Simulation summary

ordered Ge$_{0.125}$Si$_{0.875}$ in Pmm2 was studied in GW (G0W0 from HSE06), where its computed smallest direct gap equals 1.442 eV.

Within MS-PBEl, magnesium cadmium zinc oxide (Mg$_{2}$CdZn$_{2}$O$_{5}$) in I$\bar{4}$m2 is found to have a volume per atom of 13 A^3/atom.

Within SevenNet-0 (machine-learned potential), intermetallic RuNiCu in I4mm (remark: without LO-TO splitting) is found to have an ω$_{max}$(Γ) of 239 1/cm.

In$_{3}$SbTe$_{6}$Y$_{2}$ in Cm was studied in r2SCAN, where its computed band gap equals 0.7 eV.